| crystal | case | functional | remark | gas-phase electronic part of the Gibbs energy barrier at 25 °C [kJ/mol] | continuum solvation part of the Gibbs energy barrier at 25 °C [kJ/mol] | zero-point part of the Gibbs energy barrier at 25 °C [kJ/mol] | thermal enthalpy part of the Gibbs energy barrier at 25 °C [kJ/mol] | entropic (-TΔS) part of the Gibbs energy barrier at 25 °C [kJ/mol] |
|---|---|---|---|---|---|---|---|---|
| HF-mediated Si–O bond scission in the SiO₂ model cluster Si(OH)₂F-OSiH₃ in water | associative pathway, 2 additional explicit waters, etchant concentration 1 mol/L | ωB97M-V/SMD//B3LYP-D4 | this method missed its lab check | -27.7 | 9.7 | 9.3 | -4.6 | 59.4 |
| water-induced Si–O bond scission in aqueous Si(OSiH₃)(OH)₂-OSiH₃ (a molecular model of SiO₂) | +4 explicit H2O, pure H2O, associative | ωB97M-V/SMD//B3LYP-D4 | this method missed its lab check | 10.5 | -0.6 | 8.4 | -9.2 | 71.9 |
| the aqueous cleavage of the Ti-N bond of TiF3-NHTi(OH)3 (a cluster model of the oxidised surface of a nitride of Ti) by HCl | 3 further explicit waters, etchant at 1 mol/L, its parts already together, a path on which the metal first binds the new group | ωB97M-V/SMD//B3LYP-D4 | this method missed its lab check; the metal has fewer neighbors than in many solids, so may react far more easily than its film; the metal may hold too few waters; ωB97M-V's barriers on metals are below measured ones; forms with a further bridge, which can be much lower, were left out | 44.9 | -0.1 | -5.8 | 1.3 | -2.3 |
| the aqueous cleavage of the Si-N bond of Si(NH2)2-NH in the ring Si(NH2)2NH(SiH2NH)3 (a cluster model of silicon nitride) by acid hydrolysis with H3O⁺ | 3 further explicit waters, etchant at 1 mol/L, associative path | ωB97M-V/SMD//B3LYP-D4 | this method missed its lab check; probably overstates the barrier, as another protonated group would leave first; ωB97M-V's Si-N barriers are far below those from measured etch rates | 66.1 | 14.9 | -15.1 | -2.7 | 6.1 |